Simulation summary

reactant adduct in the vapor-phase ligand-exchange step TaH2(CH3)Cl2 + BH3 → TaH3Cl2 + BH2CH3, multiplicity = 1 by ωB97X-D3(BJ) => Ta–C separation for the bond that undergoes scission in the reaction 2.15 Å, Mayer bond order of the Ta–C bond broken in the reaction 1.15, B–H separation for the bond that undergoes scission in the reaction 1.26 Å, Mayer bond order of the B–H bond broken in the reaction 0.62, Ta–H distance (bond formed in the reaction) 2.02 Å, Mayer bond order (MBO) of the Ta–H bond created during the reaction 0.32
pre-reactive complex for the protonolysis reaction Ta(CH3)(OH)2Cl2 + H2O → Ta(OH)3Cl2 + CH4 in the gas phase, multiplicity = 1 by ωB97X-D3(BJ) => Ta–C separation for the bond that undergoes scission in the reaction 2.18 Å, Mayer bond order of the Ta–C bond broken in the reaction 1.03, H–O separation for the bond that undergoes scission in the reaction 0.97 Å, Mayer bond order of the H–O bond broken in the reaction 0.95, Ta–O distance (bond formed in the reaction) 2.33 Å, Mayer bond order (MBO) of the Ta–O bond created during the reaction 0.35